DFT results

zincblende GaAs (space group F-43m), Ga-site vanadium, neutral, 2 unpaired electrons, 1e20 defects/cm³ / r2SCAN + T-matrix and Boltzmann transport (remark: this method missed its lab check; leaves out scattering by the defect's spin or reorientation) / average rate of phonon scattering by defects at 0.5 THz from bond-stiffness changes alone: 0.020 ns⁻¹ / average rate of phonon scattering by defects at 1 THz from bond-stiffness changes alone: 0.40 ns⁻¹ / average rate of phonon scattering by defects at 1.5 THz from bond-stiffness changes alone: 3.0 ns⁻¹ / average rate of phonon scattering by defects at 2 THz from bond-stiffness changes alone: 16 ns⁻¹ / average rate of phonon scattering by defects at 3 THz from bond-stiffness changes alone: 16 ns⁻¹ / average rate of phonon scattering by defects at 4 THz from bond-stiffness changes alone: 1.6 ns⁻¹
β-SiC, Si-site Gd, charge -1, no free-carrier scattering, 1e20 defects/cm³ / r2SCAN + T-matrix and Boltzmann transport (remark: this method missed its lab check on dopants that give free carriers; the defect's scattering is probably a little low) / average rate of phonon scattering by defects at 2 THz from bond-stiffness changes alone: 0.42 ns⁻¹ / average rate of phonon scattering by defects at 3 THz from bond-stiffness changes alone: 2.6 ns⁻¹ / average rate of phonon scattering by defects at 4 THz from bond-stiffness changes alone: 13 ns⁻¹ / average rate of phonon scattering by defects at 6 THz from bond-stiffness changes alone: 250 ns⁻¹ / average rate of phonon scattering by defects at 8 THz from bond-stiffness changes alone: 160 ns⁻¹ / average rate of phonon scattering by defects at 12 THz from bond-stiffness changes alone: 43 ns⁻¹
ZnInGaO$_4$ (space group R3m), In-site Na, ordered model, charge -2, no free-carrier scattering, 1e20 defects/cm³ / PBEsol (partly with r2SCAN force constants) + T-matrix and Boltzmann transport (remark: the same calculation in r2SCAN missed its lab check on dopants that give free carriers; the defect's scattering is probably a little low; the change in the bonds probably reaches beyond the atoms calculated; the real, disordered material conducts heat much less well) / average rate of phonon scattering by defects at 0.5 THz from bond-stiffness changes alone: 0.038 ns⁻¹ / average rate of phonon scattering by defects at 1 THz from bond-stiffness changes alone: 0.54 ns⁻¹ / average rate of phonon scattering by defects at 1.5 THz from bond-stiffness changes alone: 2.8 ns⁻¹ / average rate of phonon scattering by defects at 2 THz from bond-stiffness changes alone: 35 ns⁻¹ / average rate of phonon scattering by defects at 3 THz from bond-stiffness changes alone: 72 ns⁻¹ / average rate of phonon scattering by defects at 4 THz from bond-stiffness changes alone: 67 ns⁻¹
wurtzite ZnO, Zn-site C, charge +2, C relaxed off the site, no free-carrier scattering, 1e20 defects/cm³ / PBEsol (partly with r2SCAN force constants) + T-matrix and Boltzmann transport (remark: the same calculation in r2SCAN missed its lab check on dopants that give free carriers; the defect's scattering is probably a little low; the longest shear waves are probably too slow; rough, as an atom is too loosely held to be harmonic) / average rate of phonon scattering by defects at 0.5 THz from bond-stiffness changes alone: 0.47 ns⁻¹ / average rate of phonon scattering by defects at 1 THz from bond-stiffness changes alone: 23 ns⁻¹
2H-AlN, Al-site Ge, charge +1, no free-carrier scattering, 1e20 defects/cm³ / PBEsol (partly with r2SCAN force constants) + T-matrix and Boltzmann transport (remark: the same calculation in r2SCAN missed its lab check on dopants that give free carriers; the defect's scattering is probably a little low) / average rate of phonon scattering by defects at 2 THz from bond-stiffness changes alone: 0.021 ns⁻¹ / average rate of phonon scattering by defects at 3 THz from bond-stiffness changes alone: 0.13 ns⁻¹ / average rate of phonon scattering by defects at 4 THz from bond-stiffness changes alone: 0.39 ns⁻¹ / average rate of phonon scattering by defects at 6 THz from bond-stiffness changes alone: 2.3 ns⁻¹ / average rate of phonon scattering by defects at 8 THz from bond-stiffness changes alone: 8.7 ns⁻¹ / average rate of phonon scattering by defects at 12 THz from bond-stiffness changes alone: 9.2 ns⁻¹
α-Al2O3 (space group R-3c), Be on Al's site, charge +3, Be relaxed off the site, no free-carrier scattering, 1e20 defects/cm³ / r2SCAN + T-matrix and Boltzmann transport (remark: this method missed its lab check on dopants that give free carriers; the defect's scattering is probably a little low) / average rate of phonon scattering by defects at 2 THz from bond-stiffness changes alone: 1.6 ns⁻¹ / average rate of phonon scattering by defects at 3 THz from bond-stiffness changes alone: 9.3 ns⁻¹ / average rate of phonon scattering by defects at 4 THz from bond-stiffness changes alone: 51 ns⁻¹ / average rate of phonon scattering by defects at 6 THz from bond-stiffness changes alone: 160 ns⁻¹ / average rate of phonon scattering by defects at 8 THz from bond-stiffness changes alone: 220 ns⁻¹ / average rate of phonon scattering by defects at 12 THz from bond-stiffness changes alone: 230 ns⁻¹
beta-Ga$_2$O$_3$, O-site C, threefold (two tetrahedral Ga neighbors) O site, charge +4, C relaxed off the site, like an interstitial beside a vacancy, no free-carrier scattering, 1e20 defects/cm³ / HSE06 (partly with r2SCAN force constants) + T-matrix and Boltzmann transport (remark: the same calculation in r2SCAN missed its lab check on dopants that give free carriers; the defect's scattering is probably a little low; rough, as an atom is too loosely held to be harmonic) / average rate of phonon scattering by defects at 1.5 THz from bond-stiffness changes alone: 77 ns⁻¹ / average rate of phonon scattering by defects at 2 THz from bond-stiffness changes alone: 120 ns⁻¹ / average rate of phonon scattering by defects at 3 THz from bond-stiffness changes alone: 260 ns⁻¹ / average rate of phonon scattering by defects at 4 THz from bond-stiffness changes alone: 260 ns⁻¹ / average rate of phonon scattering by defects at 6 THz from bond-stiffness changes alone: 220 ns⁻¹
zincblende BP (space group F-43m), B-site Be, charge -1, no free-carrier scattering, 1e20 defects/cm³ / HSE06 (partly with r2SCAN force constants) + T-matrix and Boltzmann transport (remark: the same calculation in r2SCAN missed its lab check on dopants that give free carriers) / average rate of phonon scattering by defects at 1.5 THz from bond-stiffness changes alone: 0.014 ns⁻¹ / average rate of phonon scattering by defects at 2 THz from bond-stiffness changes alone: 0.046 ns⁻¹ / average rate of phonon scattering by defects at 3 THz from bond-stiffness changes alone: 0.24 ns⁻¹ / average rate of phonon scattering by defects at 4 THz from bond-stiffness changes alone: 0.86 ns⁻¹ / average rate of phonon scattering by defects at 6 THz from bond-stiffness changes alone: 8.4 ns⁻¹ / average rate of phonon scattering by defects at 8 THz from bond-stiffness changes alone: 51 ns⁻¹
Ge-I, Zn substitutional, charge -2, no free-carrier scattering, 1e20 defects/cm³ / PBEsol (partly with r2SCAN force constants) + T-matrix and Boltzmann transport (remark: the same calculation in r2SCAN missed its lab check on dopants that give free carriers; the host's gap nearly or wholly closes in this functional; sensitive to a small gap between the defect's levels) / average rate of phonon scattering by defects at 0.5 THz from bond-stiffness changes alone: 0.039 ns⁻¹ / average rate of phonon scattering by defects at 1 THz from bond-stiffness changes alone: 0.76 ns⁻¹ / average rate of phonon scattering by defects at 1.5 THz from bond-stiffness changes alone: 10 ns⁻¹ / average rate of phonon scattering by defects at 2 THz from bond-stiffness changes alone: 67 ns⁻¹ / average rate of phonon scattering by defects at 3 THz from bond-stiffness changes alone: 40 ns⁻¹ / average rate of phonon scattering by defects at 4 THz from bond-stiffness changes alone: 2.8 ns⁻¹
wurtzite GaN (space group P6$_3$mc), Ga-site P, charge +2, no free-carrier scattering, 1e20 defects/cm³ / r2SCAN + T-matrix and Boltzmann transport (remark: this method missed its lab check on dopants that give free carriers; the defect's scattering is probably a little low) / average rate of phonon scattering by defects at 1 THz from bond-stiffness changes alone: 0.010 ns⁻¹ / average rate of phonon scattering by defects at 1.5 THz from bond-stiffness changes alone: 0.060 ns⁻¹ / average rate of phonon scattering by defects at 2 THz from bond-stiffness changes alone: 0.23 ns⁻¹ / average rate of phonon scattering by defects at 3 THz from bond-stiffness changes alone: 1.9 ns⁻¹ / average rate of phonon scattering by defects at 4 THz from bond-stiffness changes alone: 13 ns⁻¹ / average rate of phonon scattering by defects at 6 THz from bond-stiffness changes alone: 61 ns⁻¹
zincblende GeSi, Ge-site Se, ordered model, charge +2, no free-carrier scattering, 1e20 defects/cm³ / HSE06 (partly with r2SCAN force constants) + T-matrix and Boltzmann transport (remark: the same calculation in r2SCAN missed its lab check on dopants that give free carriers; from a small supercell, whose images affect the defect strongly; the real, disordered material conducts heat much less well) / average rate of phonon scattering by defects at 0.5 THz from bond-stiffness changes alone: 0.0038 ns⁻¹ / average rate of phonon scattering by defects at 1 THz from bond-stiffness changes alone: 0.062 ns⁻¹ / average rate of phonon scattering by defects at 1.5 THz from bond-stiffness changes alone: 0.33 ns⁻¹ / average rate of phonon scattering by defects at 2 THz from bond-stiffness changes alone: 1.2 ns⁻¹ / average rate of phonon scattering by defects at 3 THz from bond-stiffness changes alone: 15 ns⁻¹ / average rate of phonon scattering by defects at 4 THz from bond-stiffness changes alone: 12 ns⁻¹
c-BN, B-site Ni, neutral, 3 unpaired electrons, 1e20 defects/cm³ / PBEsol (partly with r2SCAN force constants) + T-matrix and Boltzmann transport (remark: the same calculation in r2SCAN missed its lab check; leaves out scattering by the defect's spin or reorientation; from a small supercell, whose images affect the defect strongly) / average rate of phonon scattering by defects at 3 THz from bond-stiffness changes alone: 0.077 ns⁻¹ / average rate of phonon scattering by defects at 4 THz from bond-stiffness changes alone: 0.26 ns⁻¹ / average rate of phonon scattering by defects at 6 THz from bond-stiffness changes alone: 1.7 ns⁻¹ / average rate of phonon scattering by defects at 8 THz from bond-stiffness changes alone: 7.6 ns⁻¹ / average rate of phonon scattering by defects at 12 THz from bond-stiffness changes alone: 130 ns⁻¹ / average rate of phonon scattering by defects at 16 THz from bond-stiffness changes alone: 110 ns⁻¹
rocksalt MgO, Mg-site Pt, charge +2, no free-carrier scattering, 1e20 defects/cm³ / HSE06 (partly with r2SCAN force constants) + T-matrix and Boltzmann transport (remark: the same calculation in r2SCAN missed its lab check on dopants that give free carriers; the defect's scattering is probably a little low) / average rate of phonon scattering by defects at 2 THz from bond-stiffness changes alone: 0.023 ns⁻¹ / average rate of phonon scattering by defects at 3 THz from bond-stiffness changes alone: 0.18 ns⁻¹ / average rate of phonon scattering by defects at 4 THz from bond-stiffness changes alone: 0.67 ns⁻¹ / average rate of phonon scattering by defects at 6 THz from bond-stiffness changes alone: 8.8 ns⁻¹ / average rate of phonon scattering by defects at 8 THz from bond-stiffness changes alone: 58 ns⁻¹ / average rate of phonon scattering by defects at 12 THz from bond-stiffness changes alone: 170 ns⁻¹
zincblende GaP, Ga-site Sb, charge +2, no free-carrier scattering, 1e20 defects/cm³ / PBEsol (partly with r2SCAN force constants) + T-matrix and Boltzmann transport (remark: the same calculation in r2SCAN missed its lab check on dopants that give free carriers; the defect's scattering is probably a little low) / average rate of phonon scattering by defects at 0.5 THz from bond-stiffness changes alone: 0.0019 ns⁻¹ / average rate of phonon scattering by defects at 1 THz from bond-stiffness changes alone: 0.038 ns⁻¹ / average rate of phonon scattering by defects at 1.5 THz from bond-stiffness changes alone: 0.23 ns⁻¹ / average rate of phonon scattering by defects at 2 THz from bond-stiffness changes alone: 1.6 ns⁻¹ / average rate of phonon scattering by defects at 3 THz from bond-stiffness changes alone: 35 ns⁻¹
rutile SnO2 (space group P42/mnm), interstitial Fe, charge +3, 5 unpaired electrons, no free-carrier scattering, 1e20 defects/cm³ / HSE06 (partly with r2SCAN force constants) + T-matrix and Boltzmann transport (remark: the same calculation in r2SCAN missed its lab check on dopants that give free carriers; the defect's scattering is probably a little low; leaves out scattering by the defect's spin or reorientation) / average rate of phonon scattering by defects at 1.5 THz from bond-stiffness changes alone: 5.6 ns⁻¹ / average rate of phonon scattering by defects at 2 THz from bond-stiffness changes alone: 24 ns⁻¹ / average rate of phonon scattering by defects at 3 THz from bond-stiffness changes alone: 150 ns⁻¹ / average rate of phonon scattering by defects at 4 THz from bond-stiffness changes alone: 140 ns⁻¹ / average rate of phonon scattering by defects at 6 THz from bond-stiffness changes alone: 140 ns⁻¹ / average rate of phonon scattering by defects at 8 THz from bond-stiffness changes alone: 160 ns⁻¹
zincblende AlAs, Al-site Ga, neutral, 1e20 defects/cm³ / r2SCAN + T-matrix and Boltzmann transport (remark: this method missed its lab check) / average rate of phonon scattering by defects at 0.5 THz from bond-stiffness changes alone: 0.00012 ns⁻¹ / average rate of phonon scattering by defects at 1 THz from bond-stiffness changes alone: 0.0026 ns⁻¹ / average rate of phonon scattering by defects at 1.5 THz from bond-stiffness changes alone: 0.018 ns⁻¹ / average rate of phonon scattering by defects at 2 THz from bond-stiffness changes alone: 0.081 ns⁻¹ / average rate of phonon scattering by defects at 3 THz from bond-stiffness changes alone: 1.4 ns⁻¹ / average rate of phonon scattering by defects at 4 THz from bond-stiffness changes alone: 0.93 ns⁻¹
wurtzite InN (space group P63mc), interstitial H, charge +1, no free-carrier scattering, 1e20 defects/cm³ / r2SCAN + T-matrix and Boltzmann transport (remark: this method missed its lab check on dopants that give free carriers; the defect's scattering is probably a little low; rough, as an atom is too loosely held to be harmonic) / average rate of phonon scattering by defects at 0.5 THz from bond-stiffness changes alone: 0.014 ns⁻¹ / average rate of phonon scattering by defects at 1 THz from bond-stiffness changes alone: 0.27 ns⁻¹ / average rate of phonon scattering by defects at 1.5 THz from bond-stiffness changes alone: 2.3 ns⁻¹ / average rate of phonon scattering by defects at 2 THz from bond-stiffness changes alone: 21 ns⁻¹ / average rate of phonon scattering by defects at 3 THz from bond-stiffness changes alone: 42 ns⁻¹ / average rate of phonon scattering by defects at 4 THz from bond-stiffness changes alone: 30 ns⁻¹
argutite (GeO$_2$), O-site N, neutral, 1 unpaired electron, 1e20 defects/cm³ / r2SCAN + T-matrix and Boltzmann transport (remark: this method missed its lab check; leaves out scattering by the defect's spin or reorientation) / average rate of phonon scattering by defects at 1.5 THz from bond-stiffness changes alone: 0.030 ns⁻¹ / average rate of phonon scattering by defects at 2 THz from bond-stiffness changes alone: 0.093 ns⁻¹ / average rate of phonon scattering by defects at 3 THz from bond-stiffness changes alone: 0.53 ns⁻¹ / average rate of phonon scattering by defects at 4 THz from bond-stiffness changes alone: 3.0 ns⁻¹ / average rate of phonon scattering by defects at 6 THz from bond-stiffness changes alone: 11 ns⁻¹ / average rate of phonon scattering by defects at 8 THz from bond-stiffness changes alone: 7.0 ns⁻¹
cubic diamond (C), H substitutional, neutral, 1 unpaired electron, H relaxed off the site, 1e20 defects/cm³ / PBEsol (partly with r2SCAN force constants) + T-matrix and Boltzmann transport (remark: the same calculation in r2SCAN missed its lab check; leaves out scattering by the defect's spin or reorientation; from a small supercell, whose images affect the defect strongly) / average rate of phonon scattering by defects at 4 THz from bond-stiffness changes alone: 1.8 ns⁻¹ / average rate of phonon scattering by defects at 6 THz from bond-stiffness changes alone: 17 ns⁻¹ / average rate of phonon scattering by defects at 8 THz from bond-stiffness changes alone: 250 ns⁻¹ / average rate of phonon scattering by defects at 12 THz from bond-stiffness changes alone: 190 ns⁻¹ / average rate of phonon scattering by defects at 16 THz from bond-stiffness changes alone: 170 ns⁻¹ / average rate of phonon scattering by defects at 24 THz from bond-stiffness changes alone: 100 ns⁻¹